DFT results

Q: What does MACE-MPA-0 (machine-learned potential) give for Ti2InN (P63/mmc)?
A: The volume is 15 Å³/atom.

Task: estimate the r2SCAN+SOC result for LaNi2P2 (I4/mmm) (+1% biaxial strain in the (001) plane).
Answer: density of states within about 0.2 eV of the Fermi level 0.379 states/eV per atom, energy relative to the unstrained cell 2.080 meV/atom and mean in-plane stress, positive in tension 2.168 GPa

Q: What does r²SCAN give for Ni2RuW (I4/mmm)?
A: The volume is 12 Å³/atom.

Q: What does PBEsol give for Al2As2In2PSb (Pm) (remark: without LO-TO splitting)?
A: The highest zone-center phonon frequency is 383 cm-1.

Task: estimate the HSE06+D3(BJ) result for SSb4Se4Te (P2/m) (-0.5% biaxial strain parallel to (001)).
Answer: calculated band gap 0.2 eV

Task: estimate the r²SCAN result for Cu2Pt (Fm-3m) (constrained to the PtAl2 lattice).
Answer: density of states within about 0.2 eV of the Fermi level 0.433 states/eV per atom and mean Fermi velocity 3.417 10⁵ m/s

Task: estimate the r²SCAN result for Rb3OI (Pm-3m).
Answer: lattice constant a 5.576 Å, density 3.824 g/cm³ and mean distance to the nearest neighbour 3.019 Å

Task: estimate the r²SCAN result for diantimony pentoxide (Fdd2) (-1% biaxial strain parallel to (001)).
Answer: energy relative to the unstrained cell 1.045 meV/atom and mean in-plane stress, positive in tension -1.133 GPa

Q: What does r²SCAN give for CHf4NV2 (P-3m1)?
A: The formation energy is -0.6 eV/atom.

Q: What does PBEsol+DMFT give for Al2Mn (P6/mmm) (remark: not the ground state)?
A: The largest lasting moment of a d shell in the paramagnet is 2.457 μB and the largest instantaneous moment of a d shell is 2.960 μB.

Task: estimate the Stillinger-Weber (force field) result for Hg3S3SeZn (R3m).
Answer: elastic constant C44 21.83 GPa, Poisson's ratio (Hill average) 0.348, longitudinal speed of sound in a polycrystal 3.844 km/s, transverse speed of sound in a polycrystal 1.857 km/s and elastic Debye temperature 214.5 K

Task: estimate the vdW-DF3-opt1 result for BeMg3S4 (I-42m) (remark: doubtful: it includes the strain energy of another functional's geometry).
Answer: formation energy -1.5 eV/atom

Q: What does HSE06 give for Cl4Co4OS3 (P3m1) (constrained to the Ir4S3OCl4 lattice)?
A: The calculated smallest direct gap is 2.004 eV and the largest spin moment on one atom is 0.155 μB.

Task: estimate the r²SCAN result for Br5ClGaLuRb2 (P1) (remark: doubtful: the cell is unstable against strain in DFT).
Answer: bulk modulus 18 GPa

Task: estimate the PBEsol result for Ca4ClIN2 (P-6m2) (uniaxial [11-20] strain of -3%, laterally clamped).
Answer: calculated band gap 2.0 eV

Q: What does PBEsol give for Ag2Zr (I4/mmm) (constrained to the YAg2 lattice) (remark: doubtful)?
A: The resistivity times mean free path, ρλ (along c) is 84.68 10⁻¹⁶ Ω m².

Q: What does PBEsol give for AuBa2Pt (Amm2) (under 3 GPa)?
A: The density of states within about 0.2 eV of the Fermi level is 0.541 states/eV per atom and the mean Fermi velocity is 5.323 10⁵ m/s.

Task: estimate the HSE12s+SOC result for AuIn2Ti (P4/mmm) (uniaxial strain ε = -2.4% along [001]).
Answer: density of states within about 0.2 eV of the Fermi level 0.463 states/eV per atom, mean Fermi velocity 5.062 10⁵ m/s, energy relative to the unstrained cell 3.231 meV/atom and uniaxial stress, positive in tension -2.539 GPa

Task: estimate the MACE-MPA-0 (machine-learned potential) result for C4Ta5Ti3 (Cm).
Answer: highest zone-centre vibration of the computed cell 628.1 cm⁻¹

Q: What does r2SCAN+D3(BJ)-ATM+SOC give for B4HfTi (Immm)?
A: The formation energy is -1.1 eV/atom.

Q: What does PBEsol give for MgGaAlO4 (Imma) (on the lattice of MgInAlO4) (remark: without LO-TO splitting)?
A: The highest zone-center phonon frequency is 620 cm-1.

Q: What does HLE17 give for CdMg4SSe4 (Imm2)?
A: The calculated band gap is 3.1 eV.

Q: What does Stillinger-Weber (force field) give for Cd3STe3Zn (R3m)?
A: The shear modulus (Hill average) is 22.99 GPa, the Young's modulus (Hill average) is 59.59 GPa, the elastic constant C11 is 82.35 GPa, the elastic constant C12 is 33.60 GPa, the elastic constant C13 is 30.55 GPa and the elastic constant C33 is 83.96 GPa.

Q: What does PBEsol+DMFT give for Co3CuMnZr (R3m)?
A: The largest lasting moment of a d shell in the paramagnet is 2.585 μB and the largest instantaneous moment of a d shell is 3.006 μB.